Simulation summary

Calculations on the reaction Pt(CH3)(Cp)* → Pt(CH3)* + (Cp)* on Pt(111) with harmonic transition-state theory on optB88-vdW//rev-vdW-DF2 (remark: the same calculation in rev-vdW-DF2 missed its lab check on barriers; the saddle has no imaginary mode on a rigid slab) yield a log₁₀(k_−1/s⁻¹), reverse step, per site with θ = 1 for each reacting adsorbate, T = 300 °C of 9.0.
With harmonic transition-state theory on RPBE//rev-vdW-DF2, we obtain for the reaction Rh(acac)(CO)2* → Rh(CO)2* + acac* on Rh(111) (acac: acetylacetonate) (remark: a ligand is bound by another atom than usual; the barrier may be too low, as DFT didn't follow the whole path; DFT didn't follow the whole path) a log₁₀(k_−1/s⁻¹), reverse step, per site with θ = 1 for each reacting adsorbate, T = 300 °C of 9.7.
With harmonic transition-state theory on r²SCAN+rVV10//rev-vdW-DF2, we obtain for the reaction CoCl2* + Si* → CoCl* + SiCl* on Co/Si-terminated CoSi(100) precovered with 13.7 Si per nm² (cell cross-section 1.17 nm^2) (remark: the same calculation in rev-vdW-DF2 missed its lab check on clean surfaces' barriers; the surface itself rearranges; the layer rearranges into a higher form than its reference, and a lower one may exist; the barrier may be too high, as the path starts above the reactants' lowest state; a lower path, on which other bonds change too, may exist; the path may rise further; the barrier may be too low, as DFT didn't follow the whole path; only an estimate, as no saddle converged; the slab's lower magnetic state isn't used) a log₁₀(k_−1/s⁻¹), reverse step, per site with θ = 1 for each reacting adsorbate, T = 300 °C of -8.1.
Calculations on the decomposition of surface-bound N₂O to surface-bound NO and N on Mo(110) with 1.7 coadsorbed C₆H₆ per nm² (cell cross-section 1.75 nm^2) with harmonic transition-state theory on optB88-vdW//rev-vdW-DF2 (remark: the same calculation in rev-vdW-DF2 missed its lab check on clean surfaces' barriers; the barrier may be too high, as the path starts above the reactants' lowest state; the layer rearranges into a higher form than its reference, and a lower one may exist; a lower path, on which other bonds change too, may exist) yield a log₁₀(k_−1/s⁻¹), reverse step, per site with θ = 1 for each reacting adsorbate, T = 300 °C of -13.0 and a common logarithm of the reaction probability per surface collision from the gas phase at 300 °C, layer blocking not included of 0.0.
Calculations on the elementary reaction AlCpCl2* → AlCl₂* + (Cp)* at the Al/Ru-terminated (110) face of RuAl with harmonic transition-state theory on rev-vdW-DF2 (remark: this method missed its lab check on barriers; a lower minimum than the products' lies just after the saddle) yield a log₁₀(k_−1/s⁻¹), reverse step, per site with θ = 1 for each reacting adsorbate, T = 300 °C of 10.1.
Calculations on CH₃CH₂CH₃* → CH₃CHCH₃* + H* on θ-CuAl₂(101) (Al/Cu-terminated) with harmonic transition-state theory on RPBE//rev-vdW-DF2 yield a log₁₀(k_−1/s⁻¹), reverse step, per site with θ = 1 for each reacting adsorbate, T = 300 °C of 2.3 and a log₁₀ of the surface reaction probability per collision from the gas phase at 300 °C of -18.4.
With harmonic transition-state theory on RPBE//rev-vdW-DF2, we obtain for the reaction TaCp(NH)(CO)2* → TaCp(CO)2* + NH* on N-terminated ε-TaN(10-11) (remark: a pose with a barely broken bond is lower; the barrier may be far too high, as the path may not begin at the reactant's lowest pose; only an estimate, as no saddle converged) a log₁₀(k_−1/s⁻¹), reverse step, per site with θ = 1 for each reacting adsorbate, T = 300 °C of 2.1.
Calculations on the reaction Hf(CH3O)(MeCp)2(NH)* + H* → Hf(MeCp)2(NH)* + CH3OH* on Hf/N-terminated HfN(100) with harmonic transition-state theory on r²SCAN+rVV10//rev-vdW-DF2 (remark: the same calculation in rev-vdW-DF2 missed its lab check on barriers; an adsorbate's ring lies on the surface, and has nearly left its metal; a much lower path may exist; only an estimate, as no saddle converged) yield a log₁₀(k_−1/s⁻¹), reverse step, per site with θ = 1 for each reacting adsorbate, T = 300 °C of -3.1.
Calculations on the reaction HfCpCl2* → HfCpCl* + Cl* on Si-terminated HfSi(210) (axes b < c < a) with harmonic transition-state theory on r²SCAN+rVV10//rev-vdW-DF2 (remark: the same calculation in rev-vdW-DF2 missed its lab check on barriers; a lower minimum than the products' lies just after the saddle) yield a log₁₀(k_−1/s⁻¹), reverse step, per site with θ = 1 for each reacting adsorbate, T = 300 °C of 10.3.
With harmonic transition-state theory on r²SCAN+rVV10//rev-vdW-DF2, we obtain for the reaction Ni(CH3CH(CH3)NCHCHNC(CH3)CH3)(iPr-dad)* → Ni(iPr-dad)* + CH3CH(CH3)NCHCHNC(CH3)CH3* on Ni/Si-terminated NiSi(010) (axes b < a < c) (iPr-dad: 1,4-diisopropyl-1,4-diazabutadiene) (remark: the same calculation in rev-vdW-DF2 missed its lab check on barriers; the surface itself rearranges) a log₁₀(k_−1/s⁻¹), reverse step, per site with θ = 1 for each reacting adsorbate, T = 300 °C of -10.1.
With harmonic transition-state theory on RPBE//rev-vdW-DF2, we obtain for the reaction AlH(CH3)2* → Al(CH3)2* + H* on Al-terminated γ-TiAl(110) precovered with 17.5 F per nm² (cell cross-section 1.37 nm^2) (remark: the surface itself rearranges; the layer has a lower arrangement that the search missed; the barrier may be too high, as the path starts above the reactants' lowest state; the layer rearranges into a higher form than its reference, and a lower one may exist; the search may have missed a lower arrangement of the layer; may include a further rebuilding of the surface) a log₁₀(k_−1/s⁻¹), reverse step, per site with θ = 1 for each reacting adsorbate, T = 300 °C of -9.0.
Calculations on the reaction Ru(CH3C(O)CHC(CH2)O)(acac)(CO)2* → Ru(acac)(CO)2* + CH3C(O)CHC(CH2)O* on Ru(0001) (acac: acetylacetonate) with harmonic transition-state theory on rev-vdW-DF2 (remark: this method missed its lab check on barriers; a ligand is bound by another atom than usual; the barrier may be far too high, as the top wasn't joined to the reactant; no saddle, as the path falls straight to the products) yield a log₁₀(k_−1/s⁻¹), reverse step, per site with θ = 1 for each reacting adsorbate, T = 300 °C of 3.7.
With harmonic transition-state theory on optB88-vdW//rev-vdW-DF2, we obtain for the reaction SiH2I2* → SiH2I* + I* on Si-terminated CoSi2(111) precovered with 2.7 Me-amd per nm² (1.49 nm² cell, Me-amd: N,N'-dimethylacetamidinate) (remark: the same calculation in rev-vdW-DF2 missed its lab check on clean surfaces' barriers; the layer rearranges into a lower form than its reference; an adsorbed state may be short-lived; the layer has a lower arrangement that the search missed; the barrier may be too low, as DFT didn't follow the whole path) a log₁₀(k_−1/s⁻¹), reverse step, per site with θ = 1 for each reacting adsorbate, T = 300 °C of -3.8.
With harmonic transition-state theory on r²SCAN+rVV10//rev-vdW-DF2, we obtain for the reaction Al(C2H5)2(Cp)* → Al(C2H5)2* + (Cp)* on Al/Cu-terminated η2-CuAl(001) (axes b < c < a) (remark: the same calculation in rev-vdW-DF2 missed its lab check on barriers) a log₁₀(k_−1/s⁻¹), reverse step, per site with θ = 1 for each reacting adsorbate, T = 300 °C of 6.9 and a log₁₀ of the surface reaction probability per collision from the gas phase at 300 °C of 0.0.
Calculations on the reaction Ir(Cp)* → Ir(cyclo[CCHCHCHCH])* + H* on Ir(100) with harmonic transition-state theory on optB88-vdW//rev-vdW-DF2 (remark: the same calculation in rev-vdW-DF2 missed its lab check on barriers; an adsorbate's ring lies on the surface, and has nearly left its metal) yield a log₁₀(k_−1/s⁻¹), reverse step, per site with θ = 1 for each reacting adsorbate, T = 300 °C of 3.0.
With harmonic transition-state theory on optB88-vdW//rev-vdW-DF2, we obtain for the reaction Al(C2H5)2(Cp)* → Al(C2H5)2* + (Cp)* on Al-terminated NiAl(100) (remark: the same calculation in rev-vdW-DF2 missed its lab check on barriers; no saddle was found on the path) a log₁₀(k_−1/s⁻¹), reverse step, per site with θ = 1 for each reacting adsorbate, T = 300 °C of 6.4 and a log₁₀ of the surface reaction probability per collision from the gas phase at 300 °C of 0.0.